Computed values

Compound & Space group & System & Method & Remark & Result \\
\hline
tetragonal Au$_5$Pt$_4$ & #139 & (110) surface plane, 18.1 Å thick layer & HSE & - & work function 5.6 eV \\
trigonal Cr$_2$MnO$_8$ & #147 & sheet, 1-layer slab & r²SCAN & - & largest spin moment on one atom 2.522 μB \\
Zr4PtCu & - & (100) film, about 10 Å thick, with Hf for the outermost Zr & GGA-PBEsol & - & work function 3.5 eV \\
trigonal La$_2$LuO$_6$Sc & #156 & - & HSE & - & formation energy -3.5 eV/atom \\
CuAg3Ga2Al2Te8 & C2 & - & GGA-PBEsol & - & formation energy -0.2 eV/atom \\
tetragonal Cu$_2$Hf$_2$Pd & #127 & Cd-on-Pd substitution, 1 of 6 replaced & r²SCAN & - & density of states within about 0.4 eV of the Fermi level 0.712 states/eV per atom \\
trigonal Cs$_2$F$_6$Tc & #164 & (11$\bar{2}$0) surface plane, 6.2 Å thick layer & PET-OMAD-S (machine-learned potential) & - & surface energy 0.3 J/m2 \\
monoclinic NiPd$_3$ & #12 & Fe-on-Pd substitution (site 1 of 3), 1 of 24 replaced & GGA-PBEsol & - & lattice constant a 5.344 Å; lattice constant b 5.343 Å; lattice constant c 8.059 Å; mean distance from the doped site to its 12 nearest neighbours 2.634 Å; change in volume per atom -0.642 % \\
triclinic Mo$_4$Se$_{10}$Ta & #1 & - & HSE06+D3(BJ) & - & calculated band gap 0.0 eV \\
trigonal As$_2$CsKZn$_2$ & #164 & (11$\bar{2}$0) surface plane, 10.5 Å thick layer & GGA-PBEsol & - & ionization potential 3.6 eV \\
tetragonal Al$_2$CuMo & #123 & neutral Cu-site vacancy, 32-atom supercell & HSE & - & density of states within about 0.4 eV of the Fermi level 0.263 states/eV per atom; spin polarisation near the Fermi level 34.82 %; largest spin moment on one atom 0.665 μB \\
Co2TiO4 & Imma & neutral O vacancy (next to 3 Co and 1 Ti), 28-atom cell & GGA-PBEsol & not the ground state; doubtful: the moment doesn't fit the electron count, so bands are partly filled on this k-mesh & density of states within about 0.4 eV of the Fermi level 0.717 states/eV per atom; spin polarisation near the Fermi level -63.41 %; net spin moment of the cell 21.83 μB; largest spin moment on one atom 2.410 μB \\
triclinic Al$_3$As$_7$Ga$_4$ & #1 & Pb-on-Al substitution (site 2 of 2), 1 of 6 replaced & MACE-MPA-0 (machine-learned potential) & - & substitution energy 1.7 eV \\
monoclinic AlO$_4$W & #12 & (110) surface plane, 9.7 Å thick layer & r2SCAN+rVV10 & - & surface energy 1.9 J/m2 \\
4H-SiC & P63mc & Se substituting for Si (site 2 of 2), 1 in 16 & MS1 & doubtful: it includes the strain energy of another functional's geometry & substitution energy 6.3 eV \\
trigonal Cd$_3$S$_6$Te$_2$Zn$_5$ & #156 & P-on-S substitution (site 2 of 6), 1 of 18 replaced & r²SCAN & - & calculated widest gap near the Fermi level 0.925 eV; calculated gap between filled and empty levels 0.000 eV \\
tetragonal Al$_3$N$_2$P & #119 & neutral P-site vacancy, 54-atom supercell, referenced to the pure elements & LDA & doubtful: it includes the strain energy of another functional's geometry & formation energy 0.9 eV \\
monoclinic Cd$_2$P$_4$Sr$_3$ & #12 & C-on-P substitution (8-fold site), 1 of 16 replaced & r²SCAN & - & net spin moment of the cell 1 μB; largest spin moment on one atom 0.284 μB \\
Ruddlesden–Popper O$_7$Sr$_3$Ti$_2$ & #139 & P-on-Ti substitution, 1 of 8 replaced & mBEEF & doubtful: it includes the strain energy of another functional's geometry & substitution energy 5.4 eV \\
orthorhombic B$_4$Co$_4$Fe$_3$Ni & #38 & Cr-on-Fe substitution (next to 4 B, 6 Co, 4 Fe and 1 Ni), 1 of 9 replaced & GGA-PBEsol & - & lattice constant a 6.957 Å; lattice constant b 4.150 Å; lattice constant c 7.055 Å; mean distance from the doped site to its 15 nearest neighbours 2.443 Å; change in volume per atom 0.049 % \\
orthorhombic AgCuMoPd$_5$ & #42 & - & MACE-MPA-0 (machine-learned potential) & - & energy of mixing from MoPd5Ag2 and MoPd5Cu2 in the I4/mmm structure 18.01 meV/atom \\
rhombohedral AgBa$_2$Cu & #160 & (11$\bar{2}$0) surface plane, 4.6 Å thick layer & SG4 & - & density of states within about 0.2 eV of the Fermi level 0.618 states/eV per atom \\
Rb2NbF2Br4 & C2/m & (110) surface, 5.9 Å film & WC & doubtful: a missing or small moment may come from starting with too little spin, or none & work function 3.9 eV \\
tetragonal BeSb$_2$Sn & #122 & (110) surface plane, 6.4 Å thick layer & rev-vdW-DF2 & - & work function 4.9 eV \\
Ba$_2$LaO$_3$ & - & (001) film, approximately 12 Å thick, indexed in the unit cell of the ordered structure & GGA-PBEsol & - & work function 2.5 eV \\
rhombohedral InSTi$_2$ & #160 & neutral O interstitial, 28-atom supercell, referenced to the pure elements & r²SCAN & - & formation energy -3.2 eV \\
tetragonal Hf$_3$Mg$_5$ & #123 & (110) surface plane, 4.4 Å thick layer & HSEsol & doubtful: it includes the strain energy of another functional's geometry & surface energy 1.2 J/m2 \\
rock-salt PbTe & #225 & Ta-on-Pb substitution, 1 of 16 replaced & r²SCAN & - & lattice constant a 6.494 Å; mean distance from the doped site to its 6 nearest neighbours 2.961 Å; change in volume per atom -1.962 % \\
tetragonal Al$_2$NiO$_4$ & #141 & Hf-on-Ni substitution, 1 of 4 replaced & rMS-RPBEl & - & density of states within about 0.4 eV of the Fermi level 0.180 states/eV per atom; spin polarisation near the Fermi level -99.96 %; net spin moment of the cell 4 μB; largest spin moment on one atom 1.318 μB \\
BaNi2SnSb & P4/nmm & (100) surface, 4.5 Å film & BEEF-vdW & - & density of states within about 0.2 eV of the Fermi level 0.941 states/eV per atom \\
cubic MgO$_8$Ti$_4$ & #216 & (001) surface plane, 8.4 Å thick layer & HISS & doubtful: it includes the strain energy of another functional's geometry & surface energy 0.7 J/m2 \\
orthorhombic NiPdPtSi$_2$ & #26 & - & HSE & - & density of states within about 0.4 eV of the Fermi level 0.113 states/eV per atom; shear modulus (Hill average) 53.80 GPa; Young's modulus (Hill average) 148.2 GPa; highest zone-centre vibration of the computed cell 437.5 cm⁻¹; Poisson's ratio (Hill average) 0.377; longitudinal speed of sound in a polycrystal 5.092 km/s \\